1. bare Ta(110), ordered monolayer of the phosphonic acid C4H11O3P (R-PO(OH)2 → RPO3H* + ½ H2, R = butyl), 5.21 molecules per nm², 2 per cell: rev-vdW-DF2 (remark: not checked against measurements) φ (uncoated substrate) 5.00 eV